Si(100)-2×1 saturated with one OH and one H per dimer (OH groups aligned on one side of the row), band of the Si-H stretch of SiH bonded to three Si (2 modes per cell) at the reacting site after the step O-H* + MoO2Cl2 → O-MoO2Cl* + HCl, 1.2 nm² cell by r2SCAN+rVV10 (remark: not checked against measurements; this method's intensities are noisy on Si and Ge, and weak ones by twofold or more; the product may have lower forms) => infrared intensity (per cell, field normal to the surface) 22 km/mol
amorphous SiO₂ with a surface OH density of 4.1 nm⁻², band of the umbrella of CH3 bonded to Si (3 modes per cell) at the reacting site after the step O-H* + SiMe3Cl → O-SiMe3* + HCl, 1.5 nm² cell by DFT-PBEsol (remark: not checked against measurements; one small patch, and a learned potential made the glass; the product may have lower forms; rough, from few k-points) => infrared intensity (per cell, summed over both in-plane directions) 230 km/mol
β-Si₃N₄(0001) with NH₂ and NH coverages of 6.0 and 6.0 nm⁻², band of the bend of CH bonded to two C and Hf (the 5th highest in wavenumber of 5 such; 5 modes per cell) at the reacting site after the step N-H* + Hf(MeCp)2Me(OMe) → N-Hf(MeCp)2(OMe)* + CH4, 1.5 nm² cell by DFT-PBEsol (remark: not checked against measurements; the product may have lower forms) => infrared intensity (per cell, field normal to the surface) 22 km/mol